Computed values

At the PET-OMAD-S+D3(BJ) (machine-learned potential) level, a 2D form of monoclinic S8 Se2 Sn4 Ti1 in C2/m (2 layers) shows an energy of cleavage of 0.6 J m⁻².

At the vdW-DF3-opt2 level, a sheet of Sn2Te3 in Pnma (1 layer) shows an energy of cleavage of 0.5 J m⁻².